Computed values

According to DFT (LDA), TaAgCu4 (space group F-43m) (remark: doubtful: it includes the strain energy of another functional's geometry) has an enthalpy of formation of 0.1 eV per atom.